Simulation summary

Within one-shot HSE06 on r2SCAN+rVV10 orbitals and geometries, a Pca2_1 ZrO$_2$ (111) slab in vacuum (2 cation layers) (polar axis c, with 4 × (O replaced by 2 F) on each face per 46 Å² cell, faces named by its polarization as cut) (remark: not checked against measurements) is found to have an energy of the crystal that it was cut from relative to the bulk monoclinic (P21/c) phase of 62.4 meV per cation.
Within HSE06 on r2SCAN+rVV10 geometries, a t-HfO$_2$ (110) slab in vacuum (P42/nmc, 6 cation layers) (indexed on a 3.6 × 3.6 × 5.2 Å cell, with 2 H2O taken up on each face per 26 Å² cell) (remark: not checked against measurements) is found to have an energy of the crystal that it was cut from relative to the bulk monoclinic (P21/c) phase of 154.7 meV per cation.
Within one-shot HSE06 on r2SCAN+rVV10 orbitals and geometries, a Pca2_1 Hf$_{0.5}$Zr$_{0.5}$O$_2$ (111) slab in vacuum (3 cation layers) (polar axis c, Hf and Zr in alternate planes, in-plane lattice relaxed, with areas as cut, bare) (remark: not checked against measurements) is found to have an energy of the crystal that it was cut from relative to the bulk monoclinic (P21/c) phase of 66.1 meV per cation.